First-principles data

rhombohedral calcium copper silicide CaCu<sub>2</sub>Si in #166 by optB88-vdW -> calculated E<sub>g</sub> 0.00 eV
tetragonal copper silver silicide Cu<sub>5</sub>AgSi in #123, lattice parameters set to Pd<sub>5</sub>AgSi values by HSE06 -> DOS within ~0.2 eV of E<sub>F</sub> 0.344 states/eV per atom
monoclinic intermetallic Au<sub>3</sub>CuAg<sub>2</sub> in #12, uniaxially strained by +3% along [010] by r2SCAN (remark: without LO-TO splitting) -> highest Γ-point phonon frequency 169 cm-1
tetragonal Cl<sub>4</sub>Fr<sub>2</sub>I<sub>2</sub>Mn in #139, ε<sub>biax</sub> = -1% in the (001) plane by HSE06 -> volume 37.5 Å3/atom
tetragonal CdN<sub>2</sub>Si in #122, ε<sub>biax</sub> = +2.4% in the (001) plane by r2SCAN -> softest optical mode frequency at q = 0 (negative if unstable) 120.2 cm-1, ⟨ε<sub>∞</sub>⟩ 5.455, long-wavelength index of refraction (isotropic average) 2.336, signed birefringence (n<sub>ε</sub> − n<sub>ω</sub>) -0.068
RbMgAsBr3Cl3 in P1 by sX-LDA -> m<sub>e</sub>* 1.00 m₀
cubic intermetallic CuSnBi in #216 by PBEsol -> formation energy per atom 0.07 eV/atom
trigonal cesium rubidium chloride CsRb<sub>2</sub>Cl<sub>3</sub> in #164 by HSE06 -> softest optical mode frequency at q = 0 (negative if unstable) 43.50 cm-1
Ga2Al2P3Sb in C2, at 1.5 GPa by DD-RSH-CAM -> calculated minimum direct band gap 1.754 eV
Ca4PBiBr2 in P2/m by PBEsol -> bulk modulus K 32 GPa
rhombohedral lutetium gallium selenide LuGaSe<sub>2</sub> in #166 by r2SCAN -> formation energy per atom -1.35 eV/atom
rhombohedral AlO<sub>6</sub>Sb<sub>2</sub>Sc in #160 by r2SCAN -> softest optical mode frequency at q = 0 (negative if unstable) 71.76 cm-1, ⟨ε<sub>∞</sub>⟩ 4.524, long-wavelength index of refraction (isotropic average) 2.127, signed birefringence (n<sub>ε</sub> − n<sub>ω</sub>) -0.097
Ru2Ge in P-62m by rSCAN -> volume 14.3 Å3/atom
tetragonal ordered W<sub>0.5</sub>Mo<sub>2.5</sub>Pt in #115 by rSCAN (remark: doubtful) -> DOS within ~0.2 eV of E<sub>F</sub> 1.008 states/eV per atom
hexagonal copper yttrium germanide CuYGe in #186 by AM05 -> formation energy per atom -0.73 eV/atom
Al2NP in Pmc21, -1.5% uniaxial strain along [010] by WC -> strain energy E<sub>s</sub> 1.645 meV atom⁻¹, uniaxial normal stress (compression negative) -2.347 GPa